Calculated properties

Q: What does r2SCAN+rVV10 give for YNiSb(110) [F-43m] deposited on copper indium sulfide (110) [I-42d]?
A: The separation work is 1.42 J m-2, the shortest film–substrate distance is 2.29 Å and the interfacial dipole shift is -1.25 eV.

Q: What does HSE06 + SOC give for a ZnxMg1−xTe (x = 0.75)/Zn0.75Mg0.25S0.125Te0.875 heterostructure, (001) orientation, at the in-plane lattice constant of ZnTe?
A: The CBO (Zn0.75Mg0.25S0.125Te0.875 − Zn0.75Mg0.25Te) is -0.167 eV, the VBO (Zn0.75Mg0.25Te − Zn0.75Mg0.25S0.125Te0.875) is 0.0832 eV, the calculated energy gap of Zn0.75Mg0.25Te is 2.14 eV and the calculated energy gap of Zn0.75Mg0.25S0.125Te0.875 is 2.06 eV.

Task: estimate the r2SCAN+rVV10 result for LaMg3(100) [Fm-3m] deposited on tantalum(V) nitride (110) [Cmcm] (remark: this method failed a lab check: work of separation).
Answer: separation work 2.12 J m-2

Task: estimate the r2SCAN+rVV10 result for R-3m Ba2NF(0001) on I41/amd ZrSiO4(100).
Answer: separation work 1.14 J m-2, shortest film–substrate distance 2.03 Å and interfacial dipole shift -0.948 eV

Task: estimate the r2SCAN+rVV10 result for PaAs2(001) [P4/nmm] deposited on PaAs(100) [Fm-3m], lattice match 2.
Answer: separation work 1.31 J m-2, shortest film–substrate distance 2.83 Å and work function of PaAs2 minus that of PaAs 1.38 eV

Q: What does r2SCAN+rVV10 give for palladium(100) [Fm-3m] deposited on sodium iodide (100) [Fm-3m]?
A: The shortest film–substrate distance is 2.66 Å and the interfacial dipole shift is 1.81 eV.

Q: What does r2SCAN+rVV10 give for ScRh3(110) [Pm-3m] deposited on tungsten(110) [Im-3m]?
A: The separation work is 5.36 J m-2, the shortest film–substrate distance is 2.44 Å and the work function of ScRh3 minus that of W is -0.530 eV.

Task: estimate the r²SCAN result for Zn3Au/hafnium oxide (remark: a learned potential made the glass; this method failed a lab check: effective work function on HfO₂).
Answer: EWF 4.02 eV

Task: estimate the r2SCAN+rVV10 result for rhodium(001) in contact with scandium disilicate (111) (thortveitite type) (remark: this method failed a lab check: a work of adhesion's change between two substrates).
Answer: ideal work of separation (W_sep) 1.24 J m-2, work of adhesion (limited to the metal's work of cohesion) 1.24 J m-2 and equilibrium contact angle 127 deg

Task: estimate the r2SCAN+rVV10 result for ZrRh3(111) [Pm-3m] deposited on rubidium oxide (111) [Fm-3m] (remark: this method failed a lab check: work of separation).
Answer: separation work 0.593 J m-2

Q: What does r2SCAN+rVV10 give for aluminum(100) [Fm-3m] deposited on molybdenum monoboride (001) [I4_1/amd]?
A: The separation work is 3.22 J m-2, the shortest film–substrate distance is 2.22 Å and the work function of Al minus that of MoB is -0.367 eV.

Q: What does dielectric-dependent PBE0 give for amorphous Tb2O3 on 4H-SiC (remark: a learned potential made the glass; 4f levels left out)?
A: The calculated band gap of the dielectric is 5.16 eV.

Q: What does r2SCAN with HSE06 band edges give for Sc3Mg on amorphous ZrO2 (remark: a learned potential made the glass; doubtful)?
A: The barrier height ΦBp is 4.36 eV.

Task: estimate the r2SCAN+rVV10 result for CuPd(110) in contact with titanium nitride (110) (rock salt type).
Answer: ideal work of separation (W_sep) 3.29 J m-2, work of adhesion (limited to the metal's work of cohesion) 3.29 J m-2, equilibrium contact angle 46.8 deg and interfacial distance 2.09 Å

Task: estimate the r2SCAN+rVV10 with HSE06 band edges result for I4/mmm In(110) on R-3 MgTiO3(01-12), fit 3 (remark: this method failed a lab check: a barrier's change between two metals on one substrate).
Answer: barrier height ΦBn 1.16 eV and barrier height ΦBp 4.11 eV

Task: estimate the r²SCAN result for the 4H-SiC/Hf0.5Ta0.5O1.93N0.21 interface (remark: a learned potential made the glass).
Answer: insulator density 8.21 g/cm³ and optical permittivity of the dielectric 4.36

Task: estimate the a dielectric-dependent hybrid + SOC result for β-AlIn0.5Ga0.5O3/β-Ga2O3 on β-Ga2O3(010) (remark: this method failed a lab check: barrier for holes).
Answer: VBO (β-AlIn0.5Ga0.5O3 − β-Ga2O3) -0.0365 eV

Q: What does r2SCAN+rVV10 with HSE06 band edges give for P63/mmc Hf3Al3C5(0001) on C2/c Y2SiO5(20-1) (remark: this method failed a lab check: a barrier's change between two metals on one substrate)?
A: The barrier height ΦBn is 1.66 eV and the barrier height ΦBp is 4.90 eV.

Q: What does r2SCAN+rVV10 give for LaCu2(10-11) [P6/mmm] deposited on gallium arsenide (110) [F-43m] (remark: this method failed a lab check: work of separation)?
A: The separation work is 1.79 J m-2.

Q: What does r2SCAN+rVV10 give for gallium nitride (11-20) [P6_3mc] deposited on silver cobalt oxide (0001) [P6_3/mmc]?
A: The separation work is 1.80 J m-2, the shortest film–substrate distance is 2.06 Å and the interfacial dipole shift is -0.00921 eV.

Q: What does r²SCAN give for Mg2Ir5BeB2 (P4/mbm)?
A: The bulk elastic modulus is 239 GPa.

Task: estimate the r2SCAN+rVV10 result for gold(111) [Fm-3m] deposited on bismuth(0001) [R-3m].
Answer: separation work 1.11 J m-2, shortest film–substrate distance 2.77 Å and work function of Au minus that of Bi 1.09 eV

Task: estimate the HSE06 + SOC result for a gallium arsenide/InxAl1−xP (x = 0.625) heterostructure, (001) orientation, at the in-plane lattice constant of GaAs.
Answer: CBO (In0.625Al0.375P − GaAs) 0.282 eV, VBO (GaAs − In0.625Al0.375P) 0.599 eV, calculated energy gap of GaAs 1.30 eV and calculated energy gap of In0.625Al0.375P 2.19 eV

Q: What does r2SCAN+rVV10 with HSE06 band edges give for I4/mmm Ba4As2O(001) on R-3m NaYS2(0001), fit 2?
A: The VBO (Ba4As2O − NaYS2) is 2.89 eV and the CBO (Ba4As2O − NaYS2) is 0.841 eV.

Task: estimate the HSE06 + SOC result for an AlxGa1−xAs (x = 0.5)/Al0.9375Ga0.0625As0.75P0.25 heterostructure, (001) orientation, at the in-plane lattice constant of Al0.5Ga0.5As.
Answer: CBO (Al0.9375Ga0.0625As0.75P0.25 − Al0.5Ga0.5As) -0.360 eV, VBO (Al0.5Ga0.5As − Al0.9375Ga0.0625As0.75P0.25) 0.330 eV, calculated energy gap of Al0.5Ga0.5As 1.96 eV and calculated energy gap of Al0.9375Ga0.0625As0.75P0.25 1.93 eV

Task: estimate the r2SCAN with HSE06 band edges result for a pentatitanium trisilicide contact on zinc telluride (001) (remark: this method failed a lab check: a barrier's change between two contacts on one III–V crystal; this method failed a lab check: a barrier's change between two nitrides or other such compounds on Si or Ge).
Answer: barrier height ΦBn 1.32 eV and barrier height ΦBp 0.640 eV

Task: estimate the r²SCAN result for a (113)-oriented surface of HfCuSi2 (P4/nmm).
Answer: surface energy per unit area 1.73 J m-2

Q: What does r²SCAN give for AlSiCN (P3m1)?
A: The density is 3.24 g/cm³, the energy relative to competing phases is 38 meV per atom and the energy of cohesion is 6.09 eV atom⁻¹.

Task: estimate the r²SCAN result for MoPt2-type VNi2.
Answer: formation enthalpy -0.23 eV atom⁻¹

Task: estimate the r2SCAN+rVV10 with HSE06 band edges result for the NiSi3P4(102) [I-42m]/BiAlO3(11-20) [R3c] interface.
Answer: VBO (NiSi3P4 − BiAlO3) 2.99 eV and CBO (NiSi3P4 − BiAlO3) 0.226 eV

Task: estimate the r2SCAN+rVV10 result for Pd4Se(001) [P-42_1c] deposited on copper(100) [Fm-3m].
Answer: separation work 3.42 J m-2, shortest film–substrate distance 2.43 Å and work function of Pd4Se minus that of Cu 0.231 eV

Q: What does r2SCAN+rVV10 give for Pnnm RuP2(010) on R-3c Al2O3(01-12)?
A: The separation work is 0.774 J m-2, the shortest film–substrate distance is 1.62 Å and the interfacial dipole shift is 1.14 eV.